{"formula": "KLaTi2O6", "sg": "P4/mmm, no. 123", "case": "V(Ti) (q = 0) defect, 40-site supercell", "xc": "r2SCAN", "remark": "doubtful", "net magnetic moment of the simulation cell (spin only) [μ_B]": 4}